Simulation summary

r2SCAN+rVV10 predicts that CsK3Ag2P2 in Pm has an electron density of states mass of 0.43 m_e, an effective density of conduction states at 300 K of 7.1e+18 per cm³, a distance to the next conduction band of 0.52 eV, a hole mass of 5.6 m_e, a hole density of states mass of 9.0 m_e and an effective density of valence states at 300 K of 6.8e+20 per cm³. r²SCAN gives Ca2N6NpY3 in C2/m, No. 12 an electron density of states mass of 0.58 m_e, an effective density of conduction states at 300 K of 1.1e+19 per cm³, a distance to the next conduction band of its spin of 0.48 eV, a hole mass of 2.9 m_e, a hole density of states mass of 3.8 m_e and an effective density of valence states at 300 K of 1.8e+20 per cm³. r²SCAN predicts that O9Si3SnSr in P-6c2, No. 188 has an electron density of states mass of 0.51 m_e, an effective density of conduction states at 300 K of 9e+18 per cm³, a distance to the next conduction band of 1.58 eV, a hole mass of 3.6 m_e, a hole density of states mass of 7.9 m_e and an effective density of valence states at 300 K of 5.6e+20 per cm³. r2SCAN+rVV10 gives Np2Rb3S6Y in C2/m, No. 12 an electron density of states mass of 0.71 m_e, an effective density of conduction states at 300 K of 1.5e+19 per cm³, a distance to the next conduction band of its spin of 0.42 eV, a distance to the conduction bottom of the other spin of 0.34 eV, a hole mass of 1.4 m_e and a hole density of states mass of 1.6 m_e.